First-principles data

At the HSEsol level, Pb substituting for Al in Ag3Al (C2/m) (1 in 8) shows a density of states within about 0.4 eV of the Fermi level of 0.247 states/eV per atom.

At the hybrid DFT (HSE06) level, the (010) surface of Sc6Au5Ag (Cmmm) (21.5 Å film) shows a density of states within about 0.2 eV of the Fermi level of 0.558 states/eV per atom.

At the DFT (r2SCAN) level, PdNi2B (Cmcm) shows a density of states within about 0.4 eV of the Fermi level of 0.684 states/eV per atom, a shear modulus (Hill average) of 62.61 GPa, a Young's modulus (Hill average) of 172.0 GPa, a Poisson's ratio (Hill average) of 0.373, a longitudinal speed of sound in a polycrystal of 5.713 km/s and a transverse speed of sound in a polycrystal of 2.568 km/s.

According to DFT (r2SCAN), NbMnNiGa (F-43m) has a density of states within about 0.4 eV of the Fermi level of 0.765 states/eV per atom.